Simulation summary

CCSD(T)//PBE0-D3(BJ) gives the gas-phase reaction Ta(iPr)Cl4 → TaCl4 + iPr a bond dissociation enthalpy at 298 K of 205.4 kJ/mol.

LAK on r2SCAN geometries gives a Zn atom (bonded to 4 O at 1.94 to 2.02 Å) (the lower in coupling of 2 such) in amorphous In-Ga-Zn oxide (In:Ga:Zn = 5:1:6) (defect-free, quenched sample 2) (remark: such values missed their lab check; a learned potential made the glass) a quadrupole coupling C_Q of ⁶⁷Zn of -19.7 MHz.

PBEsol ΔSCF on r2SCAN geometries predicts that interstitial Ga in wurtzite GaN (space group P63mc) (charge +1, atom: N with 5 Ga at 2.01 to 2.10 Å, 2.1 Å from the defect) (remark: such values missed their lab check) has a core-level N 1s binding-energy shift (relative to the perfect crystal) of 0.74 eV.

r2SCAN+rVV10//rev-vdW-DF2 gives atomic H adsorbed on Si-terminated C54-TiSi2(111) precovered with 4.4 CH3CH(CH3)O per nm² (slab cell with a surface area of 1.36 nm²) (remark: the same calculation in rev-vdW-DF2 missed its lab check on clean surfaces; the surface itself rearranges; the layer has a lower arrangement that the search missed; the search may have missed a lower arrangement of the layer) a formation energy (against H2(g)) of -0.48 eV and a change in adsorption energy from the clean surface (positive if weaker) of -0.17 eV.

r2SCAN ΔSCF on r2SCAN+rVV10 geometries predicts that an O atom (bonded to N, and to Si of the surface) of intact adsorbed Co(CO)3(NO) on bare NiSi(010), in the setting Pnma, whose b is the shortest axis (coverage 0.89 per nm²) (remark: not checked against measurements; the thin slab distorts; the surface is metastable, as it has a lower form; partly dissociated, with a bond stretched by over 18%; a bond of the surface opens) has a core-level O 1s binding-energy shift (relative to O bonded to N in gaseous Co(CO)3(NO), after adding the adsorbate-free surface's work function) of -4.42 eV, an initial-state part of the O 1s shift (relative to O bonded to N in gaseous Co(CO)3(NO), after adding the adsorbate-free surface's work function) of -2.18 eV and a final-state (screening) part of the O 1s shift (relative to O bonded to N in gaseous Co(CO)3(NO), after adding the adsorbate-free surface's work function) of -2.24 eV.

r2SCAN meta-GGA gives an O vacancy filled by one H in amorphous In-Ga-Zn oxide, In:Ga:Zn atomic ratio 2:1:1 (24 electron-trapping sites sampled, Fermi level at the CBM) (remark: a learned potential made the glass; not checked against measurements) a share of sites whose stable charge is +1 of 100 %.

transition-state theory on optB88-vdW//r2SCAN+rVV10 gives the reaction [C6H6N]* + MoO2Br2 → Br* + [C6H6N]MoO2Br at a full inhibitor layer of aniline (bound by aniline → C6H6N* + ½ H2; 4.5 per nm²) on bare TiN(100) (1.78 nm² cell, gas at 10 Pa) (remark: not checked against measurements; from a constrained structure, not a true saddle; its electronic state is in doubt; the top may be a constrained point on the way into the layer; with estimated vibrations) a log10 of the rate constant of the reaction from the adsorbed state in s⁻¹ (400 °C) of -4.7.

transition-state theory on HSE06-D3(BJ)//r2SCAN+rVV10 predicts that the etch step HBr(g) → Br (on 1 Ga) + H (on 1 O) (HBr splitting its H-Br bond, starting over Ga and O) on fluorinated β-Ga2O3(010), with 2.9 terminal F and 8.7 bridging F per nm² (1.37 nm² cell) (remark: not checked against measurements; the surface is metastable, as it has a lower form) has a log10 of the rate of crossing the barrier in s⁻¹ (from the gas at 1 Torr, per free site, 250 °C) of 3.8, a log10 of the rate of crossing the barrier in s⁻¹ (from the gas at 1 Torr, per free site, 600 °C) of 3.3, a log10 of the rate constant of crossing the barrier in s⁻¹ (from the adsorbed state, 25 °C) of 4.6, a log10 of the rate constant of crossing the barrier in s⁻¹ (from the adsorbed state, 250 °C) of 8.0 and a log10 of the rate constant of crossing the barrier in s⁻¹ (from the adsorbed state, 600 °C) of 9.9.

r2SCAN + Boltzmann transport with a constant mean free path predicts that Bi<sub>2</sub>Ge<sub>3</sub>Te<sub>6</sub> (space group R3m, no. 160) (at the r2SCAN equilibrium geometry) (remark: this method missed its lab check; without dispersion, so weakly bound layers or chains may lie too far apart; its Fermi surface is small, so slight doping could change this greatly; it has a gap, or nearly one, in some functional, so may be no metal) has an apparent carrier density from the size of the mean Hall coefficient at 295 K of 0.0147 ×10²² cm⁻³ and a Hall mobility at 295 K per nm of mean free path of 13.2 cm²/(V s).

ωB97M-V//ωB97X-D3(BJ) predicts that gaseous CH3CH2CH2CO (remark: not checked against measurements) has an adiabatic ionization energy of 6.59 eV.

PBE0-D3(BJ) gives the gas-phase reaction Ga(OiPr) → Ga + OiPr a Ga-O distance to the leaving ligand in the reactant of 1.789 Å, a total Wiberg-Mayer bond order to the leaving ligand of 1.02, a relaxed force constant of the bond that breaks of 284 N/m, a Bader charge on the leaving ligand in the reactant of -0.68 e and an electronic dissociation energy to unrelaxed fragments of 402 kJ/mol.

r2SCAN + T-matrix and Boltzmann transport gives the Mn interstitial in 4H-SiC (space group P6<sub>3</sub>mc, no. 186) (4H, q = +1, n<sub>def</sub> = 1×10²⁰ cm⁻³, without phonon-carrier scattering, isotropic average) (remark: this method missed its lab check on dopants that give free carriers; the defect's scattering is probably a little low) a lattice thermal conductivity at 200 K of 374 W/(m K), a lattice thermal conductivity at 400 K of 157 W/(m K) and a lattice thermal conductivity at 600 K of 105 W/(m K).

transition-state theory on r2SCAN+rVV10 gives one H2O molecule in glassy Si<sub>4</sub>O<sub>5</sub>N<sub>2</sub> (remark: not checked against measurements; a learned potential made the glass; for the intact gas, which may also react with the glass; uncertain by an order of magnitude or more; a real film may be far more permeable; in some cells a lower path may be missing, or the top is approximate, as no saddle converged) a log10 of the permeability in mol/(m s Pa) (dilute gas, 200 °C, median over 5 cells) of -23.5, a log10 of the permeability in mol/(m s Pa) (dilute gas, 400 °C, median over 5 cells) of -21.1 and a log10 of the permeability in mol/(m s Pa) (dilute gas, 900 °C, median over 5 cells) of -18.4.

r2SCAN+rVV10 gives the reaction AsH3(g) → AsH2* + H* (dissociative adsorption; AsH2 goes to the Ge atom and H to the Sn atom) at the two atoms of one dimer (bare Ge and bare Sn) on adsorbate-free Ge(001)-(2×1) (in-plane supercell area 2.56 nm²) a zero-point correction to the activation barrier (from the adsorbed state) of -0.10 eV, a zero-point correction to the transition-state energy (relative to the separated reactants) of -0.04 eV, a zero-point correction to the adsorption energy before reaction of 0.06 eV and a zero-point correction to the reaction energy (from the separated reactants to the product) of 0.02 eV.

r2SCAN with semicore states gives a Ga atom (bonded to 4 O at 1.81 to 1.89 Å) in amorphous GaZnO_x (Ga/Zn = 1/2) (sample 2, generated by quenching, no defect introduced) (remark: such values missed their lab check; a learned potential made the glass) a quadrupole coupling C_Q of ⁷¹Ga of -8.3 MHz.

r2SCAN meta-GGA predicts that an In atom (bonded to 7 O; to 5 O without the defect; 3.30 Å from the defect) at interstitial H (charge -1; as a hydroxyl; nearest metals Ga at 2.5 Å, In at 2.7 Å, In at 3.0 Å, In at 3.0 Å and In at 3.3 Å) in In-Ga-Zn oxide (amorphous, 3:1:1 metal atomic ratio) (remark: such values missed their lab check, which had only other elements; a learned potential made the glass; it may ionize in a larger cell; metals trap two of the electrons, and in HSE06 such forms are almost never as stable as charge +1; includes a lasting rearrangement of the glass; the sign means little, as η is near 1) has a quadrupole coupling C_Q of ¹¹⁵In of -229 MHz and a field-gradient asymmetry η of 0.90.

r2SCAN+rVV10//rev-vdW-DF2 gives the reaction SiCl* + H* → HCl* + Si* on Mo/Si-terminated tetragonal MoSi2(110) (remark: the same calculation in rev-vdW-DF2 missed its lab check; only an estimate, as no saddle converged) an activation barrier from the separately adsorbed reactants of 1.27 eV.

ωB97M-V//ωB97X-D3(BJ) predicts that the electron-induced dipolar dissociation of gaseous GeCl<sub>2</sub>(NH<sub>2</sub>) into Cl⁻ and GeCl(NH<sub>2</sub>)⁺ (remark: not checked against measurements) has a thermochemical threshold energy at 0 K of 7.81 eV.

transition-state theory on r2SCAN+rVV10 gives GaCl3 adsorbed on a full inhibitor layer of (dimethylamino)trimethylsilane (bound by SiMe3(NMe2) → SiC5H14N* + ½ H2; 2.0 per nm²) on clean molybdenum (110) surface (1.54 nm² periodic slab, gas held at 10 Pa) (remark: not checked against measurements; with estimated vibrations) a log10 of the equilibrium fractional coverage by the intact molecule, ignoring reactions (250 °C) of 0.0.

ωB97M-V//r2SCAN+rVV10 gives the etch reaction TiO2(s) + 4 CF3COOH(g) → Ti(CF3COO)4(g) + 2 H2O(g) of bulk crystalline TiO<sub>2</sub> (space group P42/mnm) (remark: only r2SCAN+rVV10 has a lab check's verdict) an overall reaction energy per atom removed of 1.02 eV.

rev-vdW-DF2 gives MoO(OH)Br2 adsorbed on Mo/N-terminated β-Mo2N(001) a shortest bond from adsorbate Mo to surface Mo of 2.75 Å, a shortest bond from adsorbate Br to surface Mo of 2.63 Å, a shortest bond from adsorbate O to surface Mo of 2.01 Å, a longest Mo-Br bond length within the adsorbate of 2.66 Å, a longest Mo-O bond length within the adsorbate of 2.05 Å and a O-H bond length within the adsorbate of 0.98 Å.

r2SCAN ΔSCF on r2SCAN+rVV10 geometries predicts that a C atom (in C8H13HfO; bonded to 3 H and Hf, and to Hf of the surface) of the adsorbed product of the step O-H* + Hf(MeCp)2Me(OMe) → O-Hf(MeCp)Me(OMe)* + MeCpH on hydroxylated m-HfO<sub>2</sub>(-111) with terminal and bridging OH coverages of 2.3 and 2.3 nm⁻² (adsorbate coverage of 0.76 per nm²) (remark: its lab check passed, but had no case like this; the product may have lower forms) has a core-level C 1s binding energy (from the vacuum level of the adsorbate-free surface, calibrated to one measured line) of 288.36 eV.

RPBE//r2SCAN+rVV10 gives the reaction Zn* + pyridine(g) → Zn(py)* (py = pyridine) at a top Zn atom (originally bonded to 4 Cl) on δ-ZnCl2(100) (1.82 nm² cell) (remark: not checked against measurements) a reaction energy of the ligand's uptake of -0.09 eV.

PBEsol ΔSCF on r2SCAN+rVV10 geometries gives a surface Ru atom (bonded to 6 Al and 4 Ru, and to N of the adsorbate; level with the adsorbate-free surface's top heavy atom; one of 2 alike) beside reacted NF3 (split into N (on Al and Ru) and 3 × F (on Al and Ru)) on clean RuAl(110) (adsorbate coverage of 1.00 per nm²) (remark: its lab check passed, but had no case like this; its calibration, in a metal, may not carry over; other products may be lower) a core-level Ru 3d5/2 binding energy (from the Fermi level, calibrated to one measured line) of 279.29 eV.